Q: What does r²SCAN+rVV10 give for hexagonal In$_2$PbP$_2$(20$\bar{2}$1) surface [P6$_3$/mmc]?
A: The surface formation energy is 0.74 J m⁻².

Task: estimate the DFT-r2SCAN result for the (01-15) surface of La2MgGeO6 [R-3].
Answer: surface formation energy 1.43 J m⁻²

Q: What does DFT-r2SCAN give for trigonal CsSc$_4$SnO$_2$Te$_2$(0001) surface [P$\bar{3}$m1]?
A: The surface formation energy is 0.12 J m⁻².

Task: estimate the r²SCAN+rVV10 result for triclinic MoAs$_2$S(101) surface [P$\bar{1}$].
Answer: surface formation energy 0.67 J m⁻²

Q: What does DFT-r2SCAN give for orthorhombic In$_4$Ga$_2$O$_9$(110) surface [Cmcm]?
A: The surface formation energy is 1.34 J m⁻².

Q: What does r²SCAN+rVV10 give for the (20-1) surface of PaOI3 [C2/m]?
A: The surface formation energy is 0.12 J m⁻².

Task: estimate the DFT-r2SCAN result for the (120) surface of CdZn3O4 [Pmn21].
Answer: surface formation energy 1.06 J m⁻²

Q: What does r²SCAN+rVV10 give for hexagonal AcAu$_2$(11$\bar{2}$2) surface [P6/mmm]?
A: The surface formation energy is 1.04 J m⁻².